Computed values

formula  case  method  remark  result
CH3N(CH)CHCHNCH3 on Co/Si-terminated CoSi(100)  -  r2SCAN+rVV10//rev-vdW-DF2  the same calculation in rev-vdW-DF2 missed its lab check; the slab's lower magnetic state isn't used  formation energy taking CH4(g), NH3(g) and H2(g) as reference states 5.47 eV
CH3CHI* on Mo(110) at an acac precoverage of 2.3 nm⁻²  1.75 nm² cell, acac: acetylacetonate  rev-vdW-DF2  this method missed its lab check on clean surfaces; an adsorbed state may be short-lived  formation energy taking CH4(g), HI(g) and H2(g) as reference states 1.32 eV
H2O impurity (one molecule, intact or as two OH) in amorphous 3:1:2 In-Ga-Zn oxide  at a site beside a void where it rests at charge 0 as two hydroxyls, with O bonded to Ga at 2.10 Å, In at 2.31 Å, In at 2.42 Å, and O bonded to Ga at 1.93 Å, In at 2.12 Å, Zn at 2.40 Å, Fermi level at the conduction band minimum, against water vapour  HISS  a learned potential made the glass; not checked against measurements, and a related check on crystals missed; without dispersion; one site in one model; includes a lasting rearrangement of the glass  defect formation energy E^f[X^q] for q = 0 -0.95 eV
Cl interstitial in amorphous InGaZnO4  at a site where it is a chloride anion at net charge -1, Cl bound to neighboring Zn at 2.35 Å and In at 2.49 Å, electron chemical potential at the CBM, μ_Cl = ½μ(Cl2)  DFT (r2SCAN)  a learned potential made the glass; not checked against measurements; one site in one model  defect formation energy E^f[X^q] for q = -1 -1.13 eV
one H substituting for O in amorphous In-Ga-Zn oxide (In:Ga:Zn = 2:1:1)  average over sites, Fermi energy at the conduction band bottom, with respect to ½O2 and ½H2  hybrid DFT (HSE06)  a learned potential made the glass; not checked against measurements; some of its traps are shallow in r2SCAN, and may ionise in a larger cell  defect formation energy E^f[X^q] for q = -1 4.80 eV
CCOH_ads on rhodium (211)  -  rev-vdW-DF2  this method missed its lab check  formation energy taking CH4(g), H2O(g) and H2(g) as reference states 2.04 eV
NH2 adsorbed on Ru(0001) precovered with 1.3 dmbd per nm²  1.59 nm² cell, dmbd: 2,3-dimethylbutadiene  r2SCAN+rVV10//rev-vdW-DF2  the same calculation in rev-vdW-DF2 missed its lab check on clean surfaces  ΔE_form (ref. NH3(g) and H2(g)) -0.67 eV
CN adsorbed on the Si-terminated TaSi2(10-12) surface  -  optB88-vdW//rev-vdW-DF2  the same calculation in rev-vdW-DF2 missed its lab check; the surface itself rearranges  formation energy taking CH4(g), NH3(g) and H2(g) as reference states 1.76 eV
substitutional F on the O site in amorphous In-Zn-O (In:Zn = 1:1)  EF at CBM, vs. ½F2 and ½O2, original O-site coordination: 1 Zn (1.97 Å) + 3 In (2.17, 2.17, 2.22 Å)  HSE06 (relaxed in HSE06)  a learned potential made the glass; not checked against measurements; one site in one model  defect formation energy E^f[X^q] for q = +1 -1.44 eV
Ti(HF)(NH)F2 on N/Ti-terminated TiN(100)  -  rev-vdW-DF2  this method missed its lab check; some starts fell apart, so it may be short-lived  ΔE_form (ref. Ti(s), HF(g), NH3(g), H2(g)) -5.53 eV
SiH2Cl* on tetragonal MoSi2(110) (Mo/Si termination)  -  rev-vdW-DF2  this method missed its lab check  formation energy taking SiH4(g), HCl(g) and H2(g) as reference states -2.00 eV
CH2NH2(ads) on HfSi(210) (Si-term., b < c < a)  -  optB88-vdW//rev-vdW-DF2  the same calculation in rev-vdW-DF2 missed its lab check  formation energy taking CH4(g), NH3(g) and H2(g) as reference states 0.48 eV